| formula | system | method | remark | result |
|---|---|---|---|---|
| amorphous SiO2 with 4.1 × 10¹⁴ F atoms/cm² | reaction F* + RuO4 → RuO4F* (bound by one of its O in the place of that F), 1.45 nm² slab cell, gas phase at 10 Pa | transition-state theory on r2SCAN+rVV10 | this method missed its lab check on sticking probabilities; one patch of a glass that a learned potential made; the product can fall back, so it assumes a further step that takes 1 s; the product is barely a minimum; the saddle may be that of another motion; the slab has a lower form; with estimated vibrations | lg(r_net / s⁻¹) per site, competing pathways excluded, T = 150 °C -25.0; lg(r_net / s⁻¹) per site, competing pathways excluded, T = 250 °C -22.7; lg(r_net / s⁻¹) per site, competing pathways excluded, T = 350 °C -21.0; lg(r_net / s⁻¹) per site, competing pathways excluded, T = 450 °C -19.8 |
| bare Ru(0001) | reaction Ru(tmm)(CO)3 → C7H5O3Ru* + H* (by C-H scission; Ru(tmm)(CO)3 = tricarbonyl(trimethylenemethane)ruthenium) at a full inhibitor layer of trimethylamine (bound by NMe3 → C3H8N* + ½ H2; 3.2 per nm²), less one molecule per cell,, 1.57 nm² cell, gas at 10 Pa | transition-state theory on optB88-vdW//r2SCAN+rVV10 | not checked against measurements; from a constrained structure, not a true saddle; other bonds change too; the rate leaves out the wait in a deeper state, so may be far too fast; the top may be a constrained point on the way into the layer; with estimated vibrations | lg(r_net / s⁻¹) per site, competing pathways excluded, T = 150 °C 4.2; lg(r_net / s⁻¹) per site, competing pathways excluded, T = 250 °C 4.0; lg(r_net / s⁻¹) per site, competing pathways excluded, T = 350 °C 3.5 |
| pristine TiN(100) | reaction hexyne → C6H9* + H* (by C-H scission, on the surface's metal atoms; hexyne = 3-hexyne), 1.16 nm² slab cell, gas phase at 10 Pa | transition-state theory on optB88-vdW//r2SCAN+rVV10 | r2SCAN+rVV10 missed its lab check on sticking probabilities; assumes that the H is carried off | lg(r_net / s⁻¹) per site, competing pathways excluded, T = 150 °C -1.9; lg(r_net / s⁻¹) per site, competing pathways excluded, T = 250 °C -1.6; lg(r_net / s⁻¹) per site, competing pathways excluded, T = 350 °C -1.4; lg(r_net / s⁻¹) per site, competing pathways excluded, T = 450 °C -1.2 |
| bare (111) face of copper | reaction HfCp(OMe)3 → C8H13HfO3* + H* (by C-H scission; HfCp(OMe)3 = (cyclopentadienyl)trimethoxohafnium), 0.88 nm² slab cell, gas phase at 10 Pa | transition-state theory on r2SCAN+rVV10 | this method missed its lab check on sticking probabilities; assumes that the H is carried off; crowded by its periodic images; with estimated vibrations | lg(r_net / s⁻¹) per site, competing pathways excluded, T = 150 °C -1.9; lg(r_net / s⁻¹) per site, competing pathways excluded, T = 250 °C -2.3; lg(r_net / s⁻¹) per site, competing pathways excluded, T = 350 °C -2.5; lg(r_net / s⁻¹) per site, competing pathways excluded, T = 450 °C -2.7 |
| a-Al2O3 with a surface OH coverage of 7.2 per nm² | reaction C4H11OSi* + H* → C4H12OSi at a full inhibitor layer of butylsilane (bound by SiH3(nBu) + H* → SiC4H11* + H2; 2.7 per nm²), supercell area of 1.11 nm² | transition-state theory on HSE06-D3(BJ)//r2SCAN+rVV10 | r2SCAN+rVV10 missed its lab check on layers' densities and losses; one patch of a glass that a learned potential made; the loss may only thin the layer; the reference surface relaxed to a lower form; the slab has a lower form | lg(r_net / s⁻¹) per site, competing pathways excluded, T = 150 °C -1.8; lg(r_net / s⁻¹) per site, competing pathways excluded, T = 250 °C 2.3; lg(r_net / s⁻¹) per site, competing pathways excluded, T = 350 °C 5.0; lg(r_net / s⁻¹) per site, competing pathways excluded, T = 450 °C 6.9 |
| bare (110) face of tungsten | reaction MoCl5 → MoCl4* + Cl*, 1.13 nm² slab cell, gas phase at 10 Pa | transition-state theory on optB88-vdW//r2SCAN+rVV10 | r2SCAN+rVV10 missed its lab check on sticking probabilities; a lower, reacted state exists; the product can fall back, so it assumes a further step that takes 1 s | lg(r_net / s⁻¹) per site, competing pathways excluded, T = 150 °C 1.1; lg(r_net / s⁻¹) per site, competing pathways excluded, T = 250 °C 1.0; lg(r_net / s⁻¹) per site, competing pathways excluded, T = 350 °C 0.8; lg(r_net / s⁻¹) per site, competing pathways excluded, T = 450 °C 0.8 |
| β-Si3N4(0001) with surface group densities of 6.0 nm⁻² (OH) and 6.0 nm⁻² (NH) | reaction O-H* + HfCl4 → O-HfCl3* + HCl at a full inhibitor layer of bis(dimethylamino)dimethylsilane (bound by SiMe2(NMe2)2 + H* → SiC4H12N* + C2H7N; 2.0 per nm²), 1.50 nm² slab cell, gas phase at 10 Pa | transition-state theory on ωB97M-V//r2SCAN+rVV10 | not checked against measurements; the slab has a lower form; with estimated vibrations | lg(r_net / s⁻¹) per site, competing pathways excluded, T = 150 °C -5.6; lg(r_net / s⁻¹) per site, competing pathways excluded, T = 250 °C -4.7; lg(r_net / s⁻¹) per site, competing pathways excluded, T = 350 °C -4.1 |
| a-HfO2 with a surface OH coverage of 6.7 per nm² | reaction O-H* + InMe3 → O-InMe2* + CH4 (InMe3 = trimethylindium), 1.19 nm² slab cell, gas phase at 10 Pa | transition-state theory on HSE06-D3(BJ)//r2SCAN+rVV10 | r2SCAN+rVV10 missed its lab check on sticking probabilities; one patch of a glass that a learned potential made | lg(r_net / s⁻¹) per site, competing pathways excluded, T = 150 °C 4.3; lg(r_net / s⁻¹) per site, competing pathways excluded, T = 250 °C 4.3; lg(r_net / s⁻¹) per site, competing pathways excluded, T = 350 °C 4.2; lg(r_net / s⁻¹) per site, competing pathways excluded, T = 450 °C 4.0 |
| bare (110) face of molybdenum | reaction ZnEt2 → ZnEt* + Et* (ZnEt2 = diethylzinc) at a full inhibitor layer of (dimethylamino)trimethylsilane (bound by SiMe3(NMe2) → SiC5H14N* + ½ H2; 2.0 per nm²), 1.54 nm² slab cell, gas phase at 10 Pa | transition-state theory on optB88-vdW//r2SCAN+rVV10 | not checked against measurements; a lower path may exist; from a constrained structure, not a true saddle; the inhibitors move aside, over an unknown barrier; the top may be a constrained point on the way into the layer; with estimated vibrations | lg(r_net / s⁻¹) per site, competing pathways excluded, T = 150 °C 0.3; lg(r_net / s⁻¹) per site, competing pathways excluded, T = 250 °C 0.0; lg(r_net / s⁻¹) per site, competing pathways excluded, T = 350 °C -0.3 |